First-principles data

Task: estimate the DFT (PBEsol) result for In$_5$PAs$_2$Sb$_2$ in C2/m (+2.25% shear strain between [001] and [010]).
Answer: lowest optical phonon at the zone centre (negative if imaginary) 40.29 cm⁻¹

Q: What does HSE12 give for Ti$_2$AlCu in P4/mmm (on the lattice of Ti2AlAg)?
A: The lowest optical phonon at the zone centre (negative if imaginary) is 150.1 cm⁻¹.

Q: What does DFT (PBEsol) give for TiTa$_2$NbC$_2$ in Pm?
A: The lowest optical phonon at the zone centre (negative if imaginary) is 123.5 cm⁻¹.

Task: estimate the DFT (PBEsol) result for Ta$_2$Mo$_2$CN$_3$ in Pmm2.
Answer: lowest optical phonon at the zone centre (negative if imaginary) 131.0 cm⁻¹, electron-phonon coupling constant λ 0.543 and electrons' mean free path at 300 K 6.626 nm

Q: What does r2SCAN meta-GGA give for MgZrN$_2$ in Pnma?
A: The lowest optical phonon at the zone centre (negative if imaginary) is 102.0 cm⁻¹, the mean lattice thermal conductivity at 300 K is 23.67 W/(m K) and the mean lattice thermal conductivity at 300 K with a single isotope of each element is 24.45 W/(m K).

Q: What does MACE-MPA-0 (machine-learned potential) give for Li2TlAsI6 in R-3?
A: The lowest optical phonon at the zone centre (negative if imaginary) is 24.62 cm⁻¹.

Q: What does MACE-MPA-0 (machine-learned potential) give for HfIr$_2$Cu in P4/mmm?
A: The lowest optical phonon at the zone centre (negative if imaginary) is 110.1 cm⁻¹.

Q: What does HSE06 hybrid DFT give for Be$_3$ZnS$_3$Se in P3m1?
A: The lowest optical phonon at the zone centre (negative if imaginary) is 78.35 cm⁻¹.